We ran DFT-PBEsol on Sn5CdSe6 [C2/m] and found that its calculated band gap E_g is 0.0 eV.
We ran DFT-HSE06 on LaMnAl6 [P4/mmm] (remark: doubtful; without LO-TO splitting) and found that its highest Γ-point phonon frequency is 402 cm-1.
When Co2BaSi [Pmmn] is calculated with DFT-r2SCAN (remark: doubtful: two programs disagree under PBEsol), the lattice parameter c is 6.003 Å.
When WN [P63mc] (+0.8% biaxial strain in the (0001) plane) is calculated with DFT-PBEsol, the DOS within ~0.4 eV of E_F is 0.387 states/eV per atom and the mean in-plane stress σ_∥ (positive = tensile) is 4.620 GPa.
When SnGe4Se5 [C2/m] is calculated with SevenNet-l3i5 (machine-learned potential), the incompressibility is 55 GPa.
We ran evGW0@r2SCAN on vacancy-ordered double perovskite rubidium hexachloroplatinate ((001) plane strained biaxially by +1%, remaining dimensions unchanged) and found that its calculated E_g^dir is 4.871 eV.
We ran DFT-HSE06 on Hg2SnS2Te [I4/mmm] (at 1.5 GPa) and found that its calculated band gap E_g is 0.0 eV.
When ScCa3NSb2 [Immm] (ε_[010] = +0.5%, uniaxial) is calculated with BEEF-vdW, the DOS within ~0.2 eV of E_F is 0.031 states/eV per atom, the E(ε) − E(0) is 0.201 meV per atom and the uniaxial stress (tension positive) is 0.546 GPa.